Calculated properties

formula & symmetry & method & remark & result \\
\hline
bixbyite-type Ta2N3 & - & r²SCAN & the magnetic order is undecided & site magnetic moment (max.) 0.12 μB; net magnetization 0.06 T; abs((N_↑ − N_↓)/(N_↑ + N_↓)) at EF 13 % \\
Co9Ti3Si16B2O50 & P-1 & r²SCAN+U+rVV10 & the magnetic order is undecided & site magnetic moment (max.) 2.61 μB; net magnetization 0.34 T; lowest energy among non-FM spin configurations, referenced to FM 0.0 meV per magnetic atom \\
Lu2Co3O7 & Pnnm & r²SCAN & the magnetic order is undecided & site magnetic moment (max.) 2.52 μB; net magnetization 0.00 T; lowest energy among non-FM spin configurations, referenced to FM -54 meV per magnetic atom \\
MgMnSc4S8 & F-43m & r²SCAN & the magnetic order is undecided & site magnetic moment (max.) 4.24 μB; net magnetization 0.19 T; lowest energy among non-FM spin configurations, referenced to FM -6 meV per magnetic atom \\